{"formula": "wurtzite-phase Zn0.67Mg0.33O in which selenium occupies 2.08% of the anion positions", "case": "σ = 0, single SQS configuration, Zn32Mg16O47Se", "xc": "HSE06", "remark": "not checked against measurements", "a [Å]": 3.271, "lattice parameter c [Å]": 5.205}
{"formula": "non-crystalline In–Ga–Zn oxide with [In]:[Ga]:[Zn] = 2:1:1", "case": "In atom (with a share of the trapped electrons; neighbours O at 2.10, 2.15, 2.15 and 2.18 Å; nearest metal In at 2.91 Å; 1.9 Å from the defect) at an O vacancy (charge 0; the missing O was bonded to 4 In; nearest metals In at 1.9 Å, In at 2.2 Å, In at 2.6 Å, In at 2.7 Å and Zn at 3.2 Å)", "xc": "r²SCAN", "remark": "such values missed their lab check, which had only other elements; a learned potential made the glass", "QCC C_Q for In-115 [MHz]": -193, "quadrupolar asymmetry parameter ηQ": 0.32}